Computed values

tetragonal CaNiIn₅ (112) (space group P4/mmm, tetragonal), terminated by 2 In over CaNiIn
functional: DFT-r2SCAN
tensile surface stress averaged over directions: 1.6 N/m

cubic LaV₂Al₂₀ (110) (space group Fd-3m, cubic), terminated by a half-occupied layer of VAl over 2 Al
functional: DFT-r2SCAN
tensile surface stress averaged over directions: 1.8 N/m

β-zirconium (110), terminated by Zr over Zr
functional: DFT-r2SCAN
tensile surface stress averaged over directions: 1.8 N/m

tetragonal LaOs₂Si₂ (101) (space group I4/mmm, tetragonal), terminated by Si over Os
functional: DFT-r2SCAN
tensile surface stress averaged over directions: 0.4 N/m

orthorhombic TmCoSn (101) (space group Pnma, orthorhombic), terminated by TmSn over Tm
functional: DFT-r2SCAN
tensile surface stress averaged over directions: 1.0 N/m

cubic CaAu₃Ga (111) (space group Pa-3, cubic), terminated by 3 Au over 3 Ga
functional: DFT-r2SCAN
tensile surface stress averaged over directions: 0.6 N/m

cubic elemental magnesium (100) (space group Im-3m, cubic), terminated by a half-occupied layer of Mg over Mg
functional: DFT-r2SCAN
tensile surface stress averaged over directions: 1.1 N/m

Nd2CuO4-type La₂PdO₄ (101), terminated by a half-occupied layer of PdO over O
functional: DFT-r2SCAN
tensile surface stress averaged over directions: 0.7 N/m

B1 lanthanum monophosphide (100), terminated by LaP over LaP
functional: r2SCAN+rVV10
tensile surface stress averaged over directions: 1.1 N/m

cubic Nb₆InSb (100) (space group Pm-3, cubic), terminated by a half-occupied layer of Nb₂Sb over Nb
functional: DFT-r2SCAN
tensile surface stress averaged over directions: 1.5 N/m

tetragonal barium manganese arsenide (101) (space group I4/mmm, tetragonal), terminated by a half-occupied layer of Ba over Mn
functional: DFT-r2SCAN
tensile surface stress averaged over directions: -0.3 N/m

tetragonal LaPd₂Ge₂ (103) (space group I4/mmm, tetragonal), terminated by Pd over Ge
functional: DFT-r2SCAN
tensile surface stress averaged over directions: 0.8 N/m

Li2PtIn (space group F-43m), (110) surface, ending in Li2PtIn over Li2PtIn
functional: DFT-r2SCAN
tensile surface stress averaged over directions: 0.3 N/m

tetragonal Zr₅Ge₄ (110) (space group P4₁2₁2, tetragonal), terminated by Zr₅Ge₄ over 2 Ge
functional: DFT-r2SCAN
tensile surface stress averaged over directions: 1.3 N/m

orthorhombic SrLa₃O₄Se₃ (100) (space group Amm2, orthorhombic), terminated by a half-occupied layer of SrOSe over La
functional: DFT-r2SCAN
tensile surface stress averaged over directions: 0.9 N/m

orthorhombic SrNi₂P₄ (010) (space group Fddd, orthorhombic), terminated by 2 P over SrNi₂
functional: DFT-r2SCAN
tensile surface stress averaged over directions: 0.6 N/m